Q: What does r²SCAN give for an O atom (bonded to 2 Ga and 1 Zn; 3.32 Å from the defect) at interstitial H (charge -1; as a hydroxyl; nearest metals Zn at 2.4 Å, Ga at 2.4 Å, Ga at 2.4 Å, Zn at 2.5 Å and Ga at 2.6 Å) in amorphous Ga-Zn-O with Ga:Zn = 2:1 (remark: such values missed their lab check; a learned potential made the glass; metals trap two of the electrons; includes a lasting rearrangement of the glass)?
A: The ¹⁷O NMR quadrupolar coupling parameter C_Q is 5.87 MHz and the asymmetry parameter of the nuclear quadrupole interaction is 0.23.

Task: estimate the LAK on r2SCAN geometries result for an O atom (bonded to 2 In and 1 Ga; 3.39 Å from the defect) at an O vacancy with one H 5.5 Å away (charge +1; as H on metal; the missing O was bonded to 1 In and 2 Ga; the metals nearest to the vacant site are Ga at 1.8 Å, Ga at 2.1 Å, In at 2.3 Å, Ga at 2.8 Å and Ga at 3.3 Å) in amorphous indium gallium zinc oxide with an atomic ratio of In:Ga:Zn = 2:3:1 (remark: such values missed their lab check; a learned potential made the glass).
Answer: ¹⁷O NMR quadrupolar coupling parameter C_Q 4.41 MHz

Q: What does LAK on r2SCAN geometries give for an O atom (bonded to 3 In and 1 Zn; 3.97 Å from the defect) at interstitial H (charge -1; as H on metal; nearest metals Zn at 1.6 Å, Zn at 1.7 Å, In at 3.1 Å, In at 3.4 Å and Zn at 3.4 Å) in amorphous indium gallium zinc oxide with an atomic ratio of In:Ga:Zn = 5:1:6 (remark: such values missed their lab check; a learned potential made the glass; usually not the lowest form at this charge; includes a lasting rearrangement of the glass)?
A: The ¹⁷O NMR quadrupolar coupling parameter C_Q is 3.52 MHz.

Q: What does LAK on r2SCAN geometries give for an O atom (bonded to 3 Ga; 2.36 Å from the defect) at an O vacancy with one H 2.6 Å away (charge -1; as H on metal; the missing O was bonded to 4 Ga; the metals nearest to the vacant site are Ga at 1.5 Å, Ga at 1.8 Å, Ga at 2.3 Å, Ga at 2.3 Å and Ga at 3.3 Å) in Ga2O3 in the amorphous state (remark: such values missed their lab check; a learned potential made the glass; metals trap two of the electrons)?
A: The ¹⁷O NMR quadrupolar coupling parameter C_Q is 4.08 MHz.